DFT results

* Ba$_2$PbO$_4$(001)/BiOCl(001) interface: r²SCAN+rVV10 with HSE06 band edges VBO (Ba$_2$PbO$_4$ − BiOCl) 2.75 eV, CBO (Ba$_2$PbO$_4$ − BiOCl) 1.79 eV